Calculated properties

- tetragonal Pd₃W(100) surface (I4/mmm, no. 139), 7.7 Å thick: DFT (r2SCAN) work function 5.01 eV
- Al₂GaRhSc₃Sn₂, (010) film, ~12 Å slab cut parallel to {10-10} of the hexagonal parent structure, with Zr occupying the outermost Sc sites: BEEF-vdW work function 3.94 eV
- hexagonal BiCHf₂(112̄0) surface (P6₃/mmc, no. 194), 5.1 Å thick: hybrid DFT (HSE06) work function 3.99 eV
- rhombohedral AuIn₂SbSn₂(101̄0) surface (R3̄m, no. 166), 9.2 Å thick: hybrid DFT (HSE06) work function 4.28 eV
- tetragonal Au₂PSr(100) surface (I4̄m2, no. 119), 6.5 Å thick: DFT (r2SCAN) work function 3.59 eV
- tetragonal Pd₇V(100) surface (I4/mmm, no. 139), 3.9 Å thick: DFT (r2SCAN) work function 4.85 eV
- tetragonal SbVZr(100) surface (I4/mmm, no. 139), 8.0 Å thick: DFT (r2SCAN) work function 4.20 eV
- Ag5Cu (P4/mmm), (110) surface, 4.0 Å film: HISS work function 4.42 eV
- SnTi₂V, (110) film, thickness ≈ 12 Å, indices referred to the ordered cell, Ge substituted for the outermost Sn: DFT-PBEsol work function 4.28 eV
- tetragonal HfSi₃Ta₄(101) surface (I4/mcm, no. 140), 11.3 Å thick: DFT (r2SCAN) work function 4.10 eV
- rhombohedral Al₄Ir₃(0001) surface (R3̄m, no. 166), 20.2 Å thick: mBEEF work function 4.70 eV
- Ba2CoN2 (I4/mmm), (001) surface, 19.0 Å film: DFT-PBEsol work function 1.47 eV